Computed values

Q: What does PBEsol give for GaIn$_{4}$Sb$_{5}$ (11$\bar{2}$0) (R3m) (9.1 Å thick film)?
A: The electron affinity (EA) is 3.92 eV.

Task: estimate the PBEsol+D3(BJ) result for sulfur incorporated on the phosphorus sublattice (next to 2 P) in HgP$_{4}$ (P2$_{1}$/c) (1 of 24 replaced) (remark: doubtful: it includes the strain energy of another functional's geometry).
Answer: ΔE$_{sub}$ 0.17 eV

Q: What does CHGNet 0.3.0 (machine-learned potential) give for Al$_{2}$CoIr (110) (P4/mmm) (6.2 Å thick film)?
A: The E$_{surf}$ is 1.17 J/m2.

Task: estimate the r2SCAN+rVV10 result for scandium incorporated on the tungsten sublattice in a sheet of WTe$_{2}$ (1 of 12 replaced) (remark: doubtful: it includes the strain energy of another functional's geometry).
Answer: ΔE$_{sub}$ -1.36 eV